Computed values

With rigid-ion Morse (force field), we obtain for MgZnO2 (P3m1) an elastic Debye temperature of 418.6 K.